Simulation summary

Task: estimate the DD-PBE0 on HSE06 geometries result for C on O's site next to Zn on Al's site in alpha-Al2O3 (R-3c) (charge -1, spin 1, about C1 symmetry, nucleus: O with 3 Al at 1.81 to 1.97 Å and 1 Zn at 2.16 Å, 2.64 Å from the atom with the most spin).
Answer: isotropic ¹⁷O HFCC -21.2 MHz, uniaxial hyperfine constant b of the oxygen-17 nucleus (A∥ = a + 2b) -5.79 MHz, ¹⁷O quadrupole coupling constant 2.23 MHz and N↑ − N↓ in the atom's Voronoi cell 0.070 electrons

Q: What does DD-PBE0 on HSE06 geometries give for a defect pair of S substituting for O and Sn substituting for Si in alpha-quartz SiO<sub>2</sub> (P3<sub>2</sub>21, no. 154) (charge -1, spin 1/2, about C1 symmetry, nucleus: O with 2 Si at 1.61 Å, 3.33 Å from the atom with the most spin)?
A: The isotropic ¹⁷O HFCC is -18.9 MHz, the uniaxial hyperfine constant b of the oxygen-17 nucleus (A∥ = a + 2b) is -1.80 MHz, the ¹⁷O quadrupole coupling constant is -5.54 MHz and the N↑ − N↓ in the atom's Voronoi cell is 0.036 electrons.

Task: estimate the DD-PBE0 on HSE06 geometries result for Se on O's site in monoclinic HfO2 (P21/c) (charge +3, spin 1/2, on the O site with 3 Hf at a mean 2.08 Å, about C1 symmetry, nucleus: O with 4 Hf at 2.12 to 2.39 Å, 3.14 Å from the atom with the most spin) (remark: this charge is never the stable one).
Answer: isotropic ¹⁷O HFCC -6.41 MHz, uniaxial hyperfine constant b of the oxygen-17 nucleus (A∥ = a + 2b) -4.41 MHz, ¹⁷O quadrupole coupling constant -0.72 MHz and N↑ − N↓ in the atom's Voronoi cell 0.033 electrons

Task: estimate the DFT-HSE06 result for a defect pair of N substituting for O and Sc substituting for Zr in monoclinic ZrO<sub>2</sub> (charge +1, spin 1/2, on the O site with 3 Zr at a mean 2.09 Å, about C1 symmetry, nucleus: O with 1 N at 1.38 Å, 1 Sc at 2.27 Å and 2 Zr at 2.28 Å, 1.38 Å from the atom with the most spin).
Answer: isotropic ¹⁷O HFCC -12.1 MHz, uniaxial hyperfine constant b of the oxygen-17 nucleus (A∥ = a + 2b) -21.9 MHz, ¹⁷O quadrupole coupling constant -11.6 MHz, quadrupolar asymmetry parameter η<sub>Q</sub> 0.55, N↑ − N↓ in the atom's Voronoi cell 0.119 electrons and s-orbital spin population in the atom's PAW sphere 0.002 electrons

Q: What does r2SCAN on HSE06 geometries give for a defect pair of Ga substituting for Mg and Li substituting for Mg in cubic MgO (Fm-3m, no. 225) (charge -1, spin 1/2, about C2v symmetry, nucleus: O with 5 Mg at 2.02 to 2.10 Å, 2.34 Å from the atom with the most spin, mean of 2 alike) (remark: this charge is never the stable one; in a test radical the isotropic part was over 25% off the all-electron value)?
A: The isotropic ¹⁷O HFCC is -125 MHz and the uniaxial hyperfine constant b of the oxygen-17 nucleus (A∥ = a + 2b) is -11.2 MHz.

Task: estimate the r2SCAN on HSE06 geometries result for a defect pair of Al substituting for Hf and F substituting for O in HfZrO<sub>4</sub> (Pc, no. 7) (polar orthorhombic phase, Hf and Zr in alternate (001) planes, charge +1, spin 1/2, on the O site with 2 Hf and 1 Zr at a mean 2.11 Å, about C1 symmetry, nucleus: O with 2 Zr at 2.04 to 2.16 Å and 1 Hf at 2.05 Å, 2.7 Å from the atom with the most spin) (remark: a lower, rearranged state exists; in a test radical the isotropic part was over 25% off the all-electron value).
Answer: isotropic ¹⁷O HFCC -14.5 MHz and uniaxial hyperfine constant b of the oxygen-17 nucleus (A∥ = a + 2b) -8.76 MHz

Task: estimate the PBEsol on HSE06 geometries result for Zn substituting for Ge in rutile GeO<sub>2</sub> (charge 0, spin 1, about Cs symmetry, nucleus: O with 2 Ge at 1.87 to 1.91 Å and 1 Zn at 1.97 Å, 3.07 Å from the atom with the most spin) (remark: another electronic state than HSE06's).
Answer: isotropic ¹⁷O HFCC -11.6 MHz, uniaxial hyperfine constant b of the oxygen-17 nucleus (A∥ = a + 2b) -10.8 MHz, ¹⁷O quadrupole coupling constant 7.32 MHz and N↑ − N↓ in the atom's Voronoi cell 0.214 electrons